Computed values

When CH2CHCC(ads) on Ru(10-15) is calculated with r2SCAN+rVV10//rev-vdW-DF2 (remark: the same calculation in rev-vdW-DF2 missed its lab check), the formation energy referenced to gas-phase CH4 and H2 is 3.22 eV.

When an overlayer of NH2 on Al-terminated Al3Ti(110) (simulation cell of 1.4 nm² in the surface plane) is calculated with rev-vdW-DF2 (remark: not checked against measurements; the surface itself rearranges; may be far too high, as forms that rebuild the surface were set aside), the adsorbate formation energy averaged over the layer, 12.9 nm⁻², with chemical potentials set by NH3(g) and H2(g) is -0.70 eV and the adsorbate formation energy averaged over the layer, 15.0 nm⁻², with chemical potentials set by NH3(g) and H2(g) is -0.39 eV.

We ran HSE06 on an O vacancy decorated with 2 H near the interface of amorphous SiO2 on amorphous InGaZnO4 (model no. 2) (a-SiO2 side of interface 2, d = 1.8 Å) (remark: one site in one model; the passivant doesn't stay bonded at the defect; its depth differs with its charge; not checked against measurements) and found that its DFT reaction energy of passivation against H2 molecules, E_F at mid-gap in amorphous InGaZnO4 (negative values exothermic) is -2.50 eV.

We ran HSE06 (relaxed in HSE06) on substitutional N at the O site in a-InGaZnO with In:Ga:Zn = 3:2:1 (oxygen site, original nearest neighbors: Ga 2.00 Å, In 2.15 Å, In 2.17 Å, In 2.23 Å) (remark: a learned potential made the glass; not checked against measurements, and a related check on crystals missed; one site in one model) and found that its charge-state transition level (+1/0) under the CBM is 0.75 eV and its charge-state transition level (+1/0) referenced to the VBM is 1.54 eV.